DFT results

* R3m InGaZnO₄ with 11.1% of the Ga atoms replaced by Te (1.4×10²¹ cm⁻³), crystal with separate Ga and Zn layers, neutral dopants in a periodic supercell, undoped r2SCAN lattice parameters, Cs site symmetry, without SOC: r²SCAN (remark: not checked against measurements; another form is close in energy, and other methods may prefer it) VBM shift upon doping, with host-core alignment 0.006 eV, spectral weight retained by the valence band edge 88 %, Te contribution to the valence band maximum 0.6 %, VBM exchange splitting ΔEex (minority − majority) 0.011 eV
* amorphous ternary oxide containing gallium and zinc in a mole ratio of 1 to 1, O atom (neighbours Ga at 1.84 Å (which has 4 O), Ga at 1.93 Å (5 O), Zn at 2.12 Å (3 O), Zn at 2.23 Å (4 O); 2.57 Å from the defect) at interstitial H (charge -1; as H on metal; nearest metals Zn at 1.7 Å, Zn at 1.7 Å, Zn at 2.8 Å, Zn at 3.1 Å and Ga at 3.2 Å): r²SCAN (remark: not checked against measurements; a learned potential made the glass; usually not the lowest form at this charge; without the cell's charged background, about 0.2 eV higher per unit of positive charge; with the core hole its sign may differ) initial-state contribution to the O 1s binding energy shift from the average over O atoms in the defect-free film -0.31 eV, change in the atom's initial-state O 1s binding energy on introducing the defect -0.78 eV
* initially bare diamond(100), with symmetric dimers (2×1), after adsorbing 7.9 HF per nm², lateral cell area of 1.01 nm²: r2SCAN+rVV10 (remark: r2SCAN+rVV10's magnetism here may be an artefact) pre-modification mean Bader charge of surface C that becomes bonded to 1 added F -0.04 e, mean atoms-in-molecules (AIM) Bader charge after the modification for surface C having 1 added F in its coordination shell 0.57 e, mean interatomic distance, prior to modification, along the C–C back bonds that stay intact, for surface C binding 1 added F 1.469 Å, mean bond distance from surface C carrying 1 added F to its back-bonded C neighbors, intact bonds, after modification 1.560 Å
* (010)-oriented NiSi (Pnma axes, b shortest) with 7.1 sulfur atoms per square nanometer adsorbed on its previously bare surface, reaction S(g) → S(surface), lateral cell area of 1.13 nm²: rev-vdW-DF2//r2SCAN+rVV10 (remark: not checked against measurements; a rebuilt layer, which a real surface needn't reach; the starting surface has a lower form) average ΔE of reaction over the coverage range from zero to the present coverage -4.82 eV
* the gas-phase dissociative electron attachment e⁻ + MnCp(CO)(OH2) → Mn(CO)(OH2)⁻ (as loosely held pieces) + Cp: PBE0-D3(BJ)//ωB97X-D3(BJ) (remark: not checked against measurements; a ground state's spin is unsure) 0 K thermochemical limit for the reaction 2.65 eV
* an O vacancy near the interface of Al2O3 on Ge(001), 6.0 Å into the amorphous Al2O3 from interface 1, the upper (001) face of Ge against Al2O3, total charge +1, reaction: H in the O vacancy → the vacancy + H on a nearby anion: r²SCAN (remark: one path at one site in one model; not checked against measurements) energy of reaction (final minus initial state) 2.17 eV
* amorphous ternary oxide containing indium and gallium in a mole ratio of 3 to 1, O atom (bonded to 3 In; 3.63 Å from the defect) at an O vacancy holding two H (charge +2; as one H on metal and a hydroxyl; the missing O was bonded to 3 In and 1 Ga; nearest metals In at 2.1 Å, Ga at 2.2 Å, In at 2.2 Å, In at 2.5 Å and In at 3.4 Å): LAK on r2SCAN geometries (remark: such values missed their lab check; a learned potential made the glass) ¹⁷O QCC (C_Q) 4.01 MHz
* AlN (P63mc) with Ge on 2.78% of the Al sites (1.3×10²¹ cm⁻³), periodic array of neutral dopants, at the undoped r2SCAN lattice, no spin-orbit coupling: r²SCAN (remark: not checked against measurements; the conduction band edge is ill-defined) change in energy on doping of the lowest minority-spin level arising from the splitting of the conduction band edge -0.543 eV, weight of the conduction band minimum (CBM) state in its lowest split level, minority spin 53 %, shift of the second-lowest minority-spin CBM-derived level upon doping 0.435 eV, minority-spin spectral weight of the second-lowest level of the split conduction band edge 46 %
* InMe3 adsorbed on α-quartz SiO2(10-10) with 7.6 vicinal silanols per nm², molecular adsorption, coverage 0.76 nm⁻²: HSE06-D3//r2SCAN+rVV10 (remark: the same calculation in r2SCAN+rVV10 missed its lab check) adsorbate binding energy Eb (more negative = stronger binding) -0.81 eV
* clean Si(001)-2×1, band of the Si-Ge stretch of GeH2 bonded to C and Si (mixed with the motion of the slab's own bonds; rock of GeH2 bonded to C and Si; one mode per cell) at the reacting site after the step GeH3CH3(g) → GeH2CH3* + H* (at the two atoms of one dimer (bare Si and bare Si)), 2.4 nm² cell: r2SCAN+rVV10 (remark: the product may have lower forms; less sure, as it couples to atoms that were held) participation of the named motion in the band 30 %
* baddeleyite (zirconium dioxide), Nb_Zr-V_O complex, charge 0, spin 1/2, on the O site with 4 Zr at a mean 2.21 Å, about C1 symmetry, nucleus: O with 1 Nb at 2.17 Å and 3 Zr at 2.19 to 2.22 Å, 2.17 Å from the atom with the most spin: HSE06 smallest-magnitude principal value of the ¹⁷O hyperfine tensor -3.45 MHz, oxygen-17 hyperfine interaction tensor eigenvalue with the middle absolute value 3.74 MHz, ¹⁷O HFC principal value Aii (greatest in magnitude) 6.26 MHz, core spin-polarisation contribution to A_iso(¹⁷O) 0.47 MHz
* initially bare rutile TiO2(110), after replacing 7.8 O per nm² by S, lateral cell area of 1.15 nm²: HSE06//r2SCAN+rVV10 (remark: sensitive to the slab's thickness) E_HOMO of the slab's top half (vs. vacuum level) -6.64 eV, conduction band minimum of the slab's upper half relative to vacuum -5.33 eV